First-principles data

| formula | symmetry | functional | K_0 [GPa] |
|---|---|---|---|
| CuAg₂GeSe₄ | I-4, #82 | r²SCAN | 60 |
| potassium hexahydro-closo-hexaborate | Fm-3m, #225 | r²SCAN | 18 |
| Cr23C6-type Fe23B6 | Fm-3m | r²SCAN | 191 |
| In₃IrLa₃Si₂ | P-62m, #189 | r²SCAN | 81 |
| Ca2Pt2Si | Fdd2 | r²SCAN | 85 |
| GaCdCuS₃ | Cm, #8 | r²SCAN | 74 |
| ZnCuF₅ | C2/c, #15 | r²SCAN | 85 |
| Sc2Cu3Al | P63/mmc | r²SCAN | 111 |
| NiCoScB₂ | I-4m2, #119 | r²SCAN | 217 |
| SrPdCr2O8 | P-3 | r²SCAN | 19 |
| InPdZr₆ | Pm-3, #200 | r²SCAN | 108 |
| CuRuLa₂ | Amm2, #38 | r²SCAN | 57 |
| Sr3In2Sn2 | Immm | r²SCAN | 36 |
| IrRhNi | Imm2, #44 | r²SCAN | 297 |
| SnNiY | Pnma, #62 | r²SCAN | 97 |
| Mo₂La₂O₇ | I4₁/a, #88 | r2SCAN+U | 183 |
| TiP3O9 | Cc | r2SCAN+U | 51 |
| RbGeB3O7 | Pna21 | r²SCAN | 34 |
| LaMg2Ag4 | I4/mmm | r²SCAN | 70 |
| francisite-type YCu₃O₈Se₂Cl | - | r²SCAN | 94 |
| AlIrRuTi | F-43m, #216 | r²SCAN | 246 |
| Ga₁₂CuY₄ | Im-3m, #229 | r²SCAN | 80 |
| SnZr₆N | R-3, #148 | r²SCAN | 118 |
| C₁₆H₁₆N₄O₄ | P-1, #2 | r2SCAN+rVV10 | 30 |
| Sc3NiRh | P21/m | r²SCAN | 94 |
| In₃Pt₁₂Mo | P4/mmm, #123 | r²SCAN | 230 |
| Ga₂Au₂ZrHf | P-6m2, #187 | r²SCAN | 142 |
| Hf₃Ba₂S₈ | C2/m, #12 | r2SCAN+rVV10 | 55 |
| C₃₀H₂₂Co₂N₄O₁₀ | P-1, #2 | r2SCAN+rVV10 | 35 |
| SnGa₅Mg₆ | Immm, #71 | r²SCAN | 53 |
| PrPdAl | P-62m | r²SCAN | 88 |
| C24H14O4 | P-1 | r2SCAN+rVV10 | 14 |